DFT results

| Compound | System | Functional | Remark | Mixing energy relative to 0.75 rock-salt BaO + 0.25 rock-salt CaO [meV per formula unit] |
|---|---|---|---|---|
| Ca-substituted rocksalt BaO (4 Ca_Ba per 16-f.u. cell) | one special quasirandom structure, stress-free | PBEsol | not checked against measurements | 130.4 |